First-principles data

An In atom (bonded to 5 O; to 6 O without the defect; 2.97 Å from the defect) at interstitial H (charge +1; as a hydroxyl; nearest metals In at 2.8 Å, Zn at 2.9 Å, In at 3.0 Å, Zn at 3.0 Å and In at 3.1 Å) in low-density amorphous InGaZnO₄ (5.24 g/cm³) was studied in r²SCAN (remark: such values missed their lab check, which had only other elements; a learned potential made the glass; includes a lasting rearrangement of the glass), where its ¹¹⁵In quadrupolar coupling constant C_Q equals 273 MHz and its asymmetry parameter of the nuclear quadrupole interaction equals 0.48.
Mn at the Σ5 (210)[001] symmetric tilt grain boundary in fcc Rh (substituting for Rh, 6.19 solute atoms per nm²) was studied in r²SCAN, where its shortest Mn–Rh interatomic distance equals 2.80 Å, its Mn solute Bader net charge equals 0.91 e, its dilation normal to the GB plane relative to the clean GB equals 0.08 Å and its Mn dopant magnetic moment equals 4.12 μ_B.
The reaction Si-H* + Hf(NMe2)4 → Si-Hf(NMe2)3* + HNMe2 (Hf(NMe2)4 = tetrakis(dimethylamido)hafnium) on 4H-SiC(0001) surface with each outermost Si atom capped by a single H (lateral cell area 0.98 nm², under 10 Pa of gas) was studied in transition-state theory on optB88-vdW//r2SCAN+rVV10 (remark: r2SCAN+rVV10 missed its lab check on sticking probabilities; from a constrained structure, not a true saddle; on the hexagonally stacked one of this polytype's two terraces; with estimated vibrations), where its log10 of the net turnover frequency in s⁻¹ at 150 °C, neglecting competing reactions equals -8.2, its log10 of the net turnover frequency in s⁻¹ at 250 °C, neglecting competing reactions equals -7.7, its log10 of the net turnover frequency in s⁻¹ at 350 °C, neglecting competing reactions equals -7.3 and its log10 of the net turnover frequency in s⁻¹ at 450 °C, neglecting competing reactions equals -7.0.
Within harmonic transition-state theory on RPBE//rev-vdW-DF2, the Ru(0001) surface reaction CpH_ads → Cp_ads + H_ads is found to have a log10 k_fwd (s⁻¹) at 200 °C of 10.8, a log10 k_fwd (s⁻¹) at 300 °C of 11.3, a log10 k_fwd (s⁻¹) at 400 °C of 11.6, a log10 of the reverse rate constant in s⁻¹ at 300 °C, per site at unit coverages of 4.7 and a log10 of the reactive uptake coefficient per gas-surface collision at T = 300 °C of 0.0.
Within B3LYP-D4/C-PCM with no outer waters, [La(C₃H₂O₄)(H₂O)₈]⁺(aq) (capped square antiprismatic, singlet, ligand bound by 1 carboxyl O; ligand, in any protonation state: malonate) is found to have a maximum harmonic frequency ω_max of 3846 cm-1.
the gas-phase reaction B(vinyl)3 → B(vinyl)2 + vinyl was studied in PBE0-D3(BJ) (remark: not checked against measurements), where its bond dissociation energy at 298 K (as an enthalpy) equals 427.6 kJ mol⁻¹ and its reaction entropy change at 298 K, 1 bar equals 191 J/(mol K).
Within r2SCAN+rVV10, the reaction [C2H5O]* + Hf(MeCp)2Me(OMe) → Me* + [C2H5O]Hf(MeCp)2(OMe) (Hf(MeCp)2Me(OMe) = methoxo(methyl)bis(methylcyclopentadienyl)hafnium) at a full inhibitor layer of ethanol (bound by EtOH → C2H5O* + ½ H2; 6.7 per nm²) on bare W(110) (1.48 nm² cell) (remark: not checked against measurements; the separated products may be too high) is found to have an E(separated products) − E(separated reactants) of 0.03 eV.
The reaction Ru(EtCp)2 → C14H17Ru* + H* (by C-H scission; Ru(EtCp)2 = bis(ethylcyclopentadienyl)ruthenium) at a full inhibitor layer of bis(dimethylamino)dimethylsilane (bound by SiMe2(NMe2)2 → SiC6H17N2* + ½ H2; 2.0 per nm²) on Mo (110), bare (lateral cell area 1.54 nm², under 10 Pa of gas) was studied in transition-state theory on optB88-vdW//r2SCAN+rVV10 (remark: not checked against measurements; an unconfirmed saddle; the inhibitors move aside, over an unknown barrier; with estimated vibrations), where its Arrhenius activation energy referenced to the adsorbed state at 250 °C equals 0.88 eV, its log10 k_fwd (k_fwd in s⁻¹, adsorbed reactant) at 250 °C equals 4.4, its decadic logarithm of the reverse reaction rate constant, k in s⁻¹, at 250 °C equals 2.2 and its log10 of the fraction of impinging molecules that react at 250 °C equals -5.3.
The reaction O-H* + RuCp2 → O-Ru(C5H5)* + CpH (RuCp2 = bis(cyclopentadienyl)ruthenium) on β-Si3N4(0001) with 6.0 OH and 6.0 NH per nm² (1.50 nm² cell, gas at 10 Pa) was studied in transition-state theory on r2SCAN+rVV10 (remark: this method missed its lab check on sticking probabilities; the slab has a lower form), where its Arrhenius activation energy referenced to the adsorbed state at 250 °C equals 1.80 eV, its log10(A / s⁻¹) for the reaction from the adsorbed state at 250 °C equals 12.6, its log10 k_fwd (k_fwd in s⁻¹, adsorbed reactant) at 250 °C equals -4.7, its decadic logarithm of the reverse reaction rate constant, k in s⁻¹, at 250 °C equals 7.2 and its log10 of the fraction of impinging molecules that react at 250 °C equals -18.9.
titanium iridium germanide (TiIrGe) [Pnma] (r²SCAN meta-GGA geometry, axes labelled c, a, b from longest to shortest) was studied in GGA-PBEsol, where its Sharvin conductance per unit area through the (111) plane equals 0.416 ×10¹⁵ S/m².
Zr at the Σ3 (112)[1-10] symmetric tilt grain boundary in fcc Cu (substituting on the most open Cu site, one solute atom per 0.63 nm²) was studied in r²SCAN (remark: this method missed its lab check), where its segregation energy ΔE_seg from a bulk Cu substitutional site (negative if bound) equals -0.45 eV.
The etch step (*O)3Si(OH) + HF(g) + NH3(g) → (*O)3SiF + H2O(g) + NH3(g) (HF replacing OH, with NH3 as the proton's relay) on amorphous SiO₂ surface with an OH density of 4.1 nm⁻² (four-coordinate silicon site, initial bond distances to oxygen 1.59, 1.61, 1.64 and 1.65 Å, 1.45 nm² cell) was studied in ωB97M-V//r2SCAN+rVV10 (remark: r2SCAN+rVV10 missed its lab check on barriers; one patch of a glass that a learned potential made; one site of one small amorphous model; the saddle covers only part of the step; the surface is metastable, as it has a lower form), where its intrinsic activation energy (relative to the adsorbed reactant) equals 1.02 eV, its transition-state energy relative to the separated reactants equals -0.59 eV, its reverse barrier from the adsorbed products equals 0.89 eV and its effective barrier including desorption, defined as the largest rise from any state to a later state equals 1.28 eV.
Within r2SCAN+rVV10, the reaction GeCl2(g) + H* → GeHCl2* (insertion in a surface bond) at a surface Ge atom on H-passivated Ge(110) (1.36 nm² surface cell) (remark: not checked against measurements) is found to have a precursor-state adsorption energy before reaction (negative = bound) of -0.62 eV and an overall reaction energy, from the separated reactants to the product of -1.13 eV.
the elementary step CH₃C(CH)OH* → CH₃C(CH)O* + H* at the Al/Rh-terminated (110) surface of RhAl was studied in optB88-vdW//rev-vdW-DF2 (remark: not checked against measurements), where its reaction energy with each species adsorbed separately equals -0.71 eV.
Within r²SCAN, undoped tetragonal Hf₀.₂₅Zr₀.₇₅O₂ (P42/nmc) with charge-uncompensated vacancies on 1.56% of O sites (σ = 0, single SQS configuration, Zr₂₄Hf₈O₆₃) (remark: not checked against measurements) is found to have a theoretical bandgap energy (counting any defect levels) of 1.63 eV.
An O atom (bonded to 2 Ga and 1 Zn at 1.91 to 1.92 Å) in a-InGaZnO (In:Ga:Zn = 1:2:1) (defect-free, melt-quenched sample 1) was studied in r²SCAN (remark: such values missed their lab check; a learned potential made the glass), where its electric quadrupole coupling constant C_Q of the O-17 nucleus equals 3.01 MHz and its asymmetry parameter of the nuclear quadrupole interaction equals 0.50.
Within B2GP-PLYP-D3(BJ)//ωB97X-D3(BJ), the gas-phase electron-impact dissociative ionization e + BH₂(CO) → BH(CO)⁺ + H + 2e (remark: not checked against measurements) is found to have a reaction threshold energy from thermochemistry at 0 K of 12.94 eV.
the gas-phase dissociative ionization e⁻ + InMe2(iPr) → InMe2 + iPr⁺ + 2 e⁻ was studied in r2SCAN-D4//ωB97X-D3(BJ) (remark: not checked against measurements), where its reaction threshold energy from thermochemistry at 0 K equals 9.38 eV.
Within r²SCAN, an O atom (bonded to 1 In and 3 Zn; 3.39 Å from the defect) at interstitial H (charge -1; as a hydroxyl; nearest metals In at 2.4 Å, Zn at 2.5 Å, Zn at 2.6 Å, Zn at 2.8 Å and Zn at 2.9 Å) in amorphous indium-zinc oxide (1:3 In:Zn) (remark: not checked against measurements; a learned potential made the glass; it may ionize in a larger cell; metals trap two of the electrons, and in HSE06 such forms are almost never as stable as charge +1; includes a lasting rearrangement of the glass; without the cell's charged background, about 0.2 eV higher per unit of positive charge; with the core hole its sign may differ) is found to have an initial-state O 1s binding energy relative to the average for oxygen in the defect-free film of 0.09 eV and an initial-state O 1s core-level shift (CLS) from the same atom's binding energy in the pristine structure of -0.13 eV.
[Fe(H₂O)₆]²⁺ + C₃H₃N₂⁻ = [Fe(C₃H₄N₂)(OH)(H₂O)₄]⁺ + H₂O (aqueous) (ligand, in any protonation state: pyrazole) was studied in LC-ωPBE-D3(BJ)/SMD//B3LYP-D4 with no outer waters (remark: the same calculation in ωB97M-V/SMD missed its lab check; the method's mean absolute error on like measurements is 8.8 log units), where its log10 of the complex formation constant at 25 °C equals 15.5.
Interstitial O in wurtzite GaN (lowest formation energy configuration for each q) was studied in HSE (remark: not checked against measurements), where its Ω_rel at q = 0 equals 10.5 Å³, its dE_f/dε for biaxial strain in the (001) plane, tension positive, q = 0 equals -112 meV/%, its strain derivative of the defect formation energy for uniaxial stress along [100] (tensile strain positive), charge state 0, minimum over defect orientations equals -57 meV/% and its maximum ∂E_form/∂ε over orientations, uniaxial tension along [100] with lateral relaxation, charge state 0 equals -1 meV/%.
Within r2SCAN+rVV10//rev-vdW-DF2, cleavage of hydrogen from surface-bound HCO, with CO and H both staying adsorbed, on θ-CuAl₂(001) terminated by aluminum (remark: not checked against measurements) is found to have a reaction energy with each species adsorbed separately of 1.49 eV.
Within r²SCAN, the fcc-Cu(111)/hcp-Ru(0001) heterointerface (layers listed bottom to top, 16:13 commensurate supercell, up to 1.9% strain, close-packed directions misaligned by 14° between successive crystals) (remark: an idealized interface) is found to have a net charge per unit area of the bottom Cu from Bader analysis of 0.1 e/nm² and a Bader charge transfer per unit area, top Ru (positive when this Ru donates electrons) of -0.1 e/nm².
C on O's site next to a vacancy of O in monoclinic ZrO2 [P21/c] (in its lowest form at each charge) was studied in HSE (remark: the supercell may bias an open shell's anisotropy; not checked against measurements), where its lowest principal value of the elastic dipole tensor for q = -1, EF = E_VBM (positive = expansive) equals 2.7 eV, its median eigenvalue of Pij for q = -1 and EF = Ev (positive = lattice expansion) equals 4.3 eV and its maximum eigenvalue of the elastic dipole tensor Pij for q = -1 and EF = E_VBM (positive = expansive) equals 8.5 eV.
Within RPBE//rev-vdW-DF2, an adlayer of NH2 on Si-terminated IrSi(011) (axes b < a < c) (1.57 nm² cell) (remark: not checked against measurements) is found to have a ΔEf per adsorbate at 0.6 nm^-2 vs. NH₃(g) and H₂(g), mean of -0.58 eV, a ΔEf per adsorbate at 2.5 nm^-2 vs. NH₃(g) and H₂(g), mean of -0.49 eV and a ΔEf per adsorbate at 5.1 nm^-2 vs. NH₃(g) and H₂(g), mean of -0.48 eV.
Within a collision-limit estimate on ωB97M-V//PBE0-D3(BJ), the gas-phase reaction Sr(Me-amd)2 → Sr(Me-amd) + Me-amd (Me-amd: N,N'-dimethylacetamidinato) (remark: not checked against measurements) is found to have an upper-bound log10 k(p→∞) at 200 °C, with k in s⁻¹ of -24.3, an upper-bound log10 k(p→∞) at 300 °C, with k in s⁻¹ of -16.5 and an upper-bound log10 k(p→∞) at 400 °C, with k in s⁻¹ of -11.1.
an isolated slab with 8 metal-atom layers built from bulk ferroelectric Pca21 HfO₂ in the (011) orientation (polar axis [001], adsorbed species: NH₂⁻ (positive face) and H⁺ (negative face), 1 each per 37 Å²) was studied in one-shot HSE06 on r2SCAN+rVV10 orbitals and geometries (remark: not checked against measurements; sensitive to the arrangement of H; the k-mesh can miss a band edge), where its ionization energy I at the face with positive polarization charge equals 6.50 eV, its IP (P⁻ surface) equals 5.54 eV, its electron affinity of the positive polar surface equals 2.20 eV, its EA (negative polar face) equals 1.23 eV and its theoretical bandgap energy (counting any surface states) equals 4.30 eV.
Within r2SCAN-D4/SMD//B3LYP-D4, the HF-aided aqueous reaction of water with the SiO₂ model cluster Si(OH)F₂-OSiH₃ that breaks the Si–O bond (1 M etchant, 3 more waters treated explicitly, associative channel) (remark: this method missed its lab check; the change with temperature is unreliable) is found to have a log10 of the reaction rate per bond in 1/s from the Eyring equation at 80 °C with 1 M etchant of 4.2.
Within r2SCAN with half a core hole, an O atom (neighbours Zn at 1.97 Å (which has 4 O), Ga at 1.98 Å (5 O), Zn at 2.01 Å (4 O), Zn at 2.05 Å (4 O)) in a-InGaZnO (In:Ga:Zn = 1:1:4) (non-defective cell, melt-quench realization 2, spectrum broadened by 1 eV, photon energies calibrated using the experimental ZnO peak) (remark: such values missed their lab check; a learned potential made the glass) is found to have an E_onset (O K-edge, σ = 0.25 Mb) of 531.97 eV, an absorption-weighted mean photon energy ⟨E⟩ at the O K edge from 528 to 548 eV of 539.02 eV, an oxygen K-edge absorption peak energy (1st of 3 peaks) of 534.7 eV, an O K-edge absorption peak energy (2nd of 3 peaks) of 537.7 eV and an E_peak (O K-edge absorption, peak 3 of 3) of 540.4 eV.
Within r2SCAN-D4//ωB97X-D3(BJ), the gas-phase dissociation AlH2(NMe2) → AlH2 + NMe2 (remark: not checked against measurements) is found to have a BDE at 0 K of 3.77 eV.
Within r2SCAN+rVV10//rev-vdW-DF2, TaCp(CO)2 adsorbed on Al-terminated Al3Ta(110) (remark: the same calculation in rev-vdW-DF2 missed its lab check; some starts fell apart, so it may be short-lived) is found to have a formation energy referenced to solid Ta and gas-phase CH₄, H₂O and H₂ of 8.39 eV.
Within r²SCAN, Be-Hf co-doped wurtzite AlN with 8.33% Be and 8.33% Hf on the cation sites (σ = 0, single SQS configuration, Al₄₀Be₄Hf₄N₄₈) is found to have a longitudinal acoustic velocity along c (open circuit) of 8.98 km/s.